Computed values

Within DFT-PBEsol, Ba4CaZn (space group P4/mmm) is found to have a formation enthalpy of -0.03 eV per atom.
HfZrC (space group P3m1) was studied in SevenNet-l3i5 (machine-learned potential), where its K0 equals 118 GPa.